Simulation summary

## 2 H added to a Si vacancy near the interface of a-SiO₂ deposited on a-InGaZnO₄, at a depth of 1.8 Å in amorphous SiO₂ from interface 1
TASK results
remark: one site in one model; a metastable level in HSE06; includes a wider rearrangement of the stack; the same calculation in HSE06 missed its lab check
E(+2/+1) − EV, with EV of amorphous InGaZnO₄: 1.27 eV
E(+1/0) − EV, with EV of amorphous InGaZnO₄: 0.86 eV